Computed values

Compound & System & Method & Remark & Bader atomic charge q(O) in the electronic ground state [e] & Final-state Bader charge of O, including the core-hole charge [e] \\
\hline
α-cristobalite SiO2(101) with 4.9 single silanols per nm² & surface O atom (bonded to H and Si, and to Al of the adsorbate; donating an H bond to O; 0.1 Å below the adsorbate-free surface's top heavy atom) beside the adsorbed product of the step O-AlMe2* + H → O-AlMe* + CH4 (earlier: AlMe3 monomer binds at O-H and loses Me as CH4), coverage 0.61 per nm² & r2SCAN on r2SCAN+rVV10 geometries & the product may have lower forms & -1.55 & -1.14 \\